DFT results

The etch step *Nb + *F → NbF(g) (the Nb is an adatom, and takes F from the terrace) on Nb(110) at a terrace loading of 0.8 F/nm² (simulation cell with a 1.23 nm² cross-section parallel to the surface) was studied in r2SCAN+rVV10, where its niobium-fluorine distance in the transition-state geometry, for the bond that forms equals 2.45 Å, its Nb-F interatomic distance at the saddle point, shorter of two bonds the reaction breaks equals 2.27 Å, its Nb–F distance at the saddle point, longer of two bonds broken by the reaction equals 2.44 Å and its ν_imag of the transition state (lower bound) equals 77 1/cm.